DFT results

ωB97X-D3(BJ) run on gas-phase reaction MoCl4 + HBr → MoBrCl3 + HCl finished: length of the new molybdenum–bromine bond in the first reaction product = 2.36 angstrom, Mayer bond order (MBO) of the newly formed Mo–Br bond in the first product = 1.15, q_Hirshfeld(Mo) in product 1 = 0.58 e, distance between the newly bonded H and Cl atoms in the second product = 1.28 angstrom, Mayer bond order (MBO) of the newly formed H–Cl bond in the second product = 0.99
ωB97X-D3(BJ) run on pre-reactive complex in the gas-phase reaction of MoBr4 with (CH3)2NNH2 forming Mo(CH3N(CH3)NH)Br3 and HBr, 2S+1 = 3 finished: distance between the Mo and Br atoms whose bond is broken in the reaction = 2.52 angstrom, Mayer bond order of the reaction's scissile Mo–Br bond = 0.91, distance between the H and N atoms whose bond is broken in the reaction = 1.02 angstrom, Mayer bond order of the reaction's scissile H–N bond = 0.91, Mo-N bond distance (bond that forms during the reaction) = 2.13 angstrom, Mayer bond order for the molybdenum–nitrogen bond established in the course of the reaction = 0.91
ωB97X-D3(BJ) run on ligand-transfer intermediate in the gas-phase reaction MoBr4 + AlI3 → MoBr3I + AlBrI2, triplet state, old and new bonds both present finished: distance between the Mo and Br atoms whose bond is broken in the reaction = 2.69 angstrom, Mayer bond order of the reaction's scissile Mo–Br bond = 0.55, distance between the Al and I atoms whose bond is broken in the reaction = 2.63 angstrom, Mayer bond order of the reaction's scissile Al–I bond = 0.61, Mo-I bond distance (bond that forms during the reaction) = 2.65 angstrom, Mayer bond order for the molybdenum–iodine bond established in the course of the reaction = 0.92